DFT results

HSE06 ΔSCF on r²SCAN+rVV10 geometries run on (101)-oriented α-cristobalite SiO2 with a single-silanol surface concentration of 4.9 × 10¹⁴ cm⁻², F atom (in F3Ge; bonded to Ge; one of 3 alike) of reacted GeF4 (split into F3GeHO (with OH from the slab, with no bond to the surface) and F (on Si)), surface coverage 0.61 nm⁻² (remark: not checked against measurements; other products may be lower) finished: chemical shift ΔEb of the fluorine 1s binding energy relative to fluorine bonded to germanium in GeF4 vapour = -1.62 eV
r²SCAN ΔSCF on r²SCAN+rVV10 geometries run on hydroxylated monoclinic HfO2(-111) surface (2.3 terminal OH/nm², 2.3 bridging OH/nm²), F atom (bonded to C; one of 6 alike) of intact adsorbed octafluorocyclobutane, surface coverage 0.76 nm⁻² (remark: not checked against measurements) finished: chemical shift ΔEb of the fluorine 1s binding energy relative to fluorine bonded to carbon in C4F8 vapour = -0.41 eV, F 1s XPS shift due to initial-state effects, relative to C-bound F in C4F8 vapor = 0.39 eV, electronic relaxation part of the fluorine 1s XPS shift, referenced to F attached to C in C4F8 vapour = -0.80 eV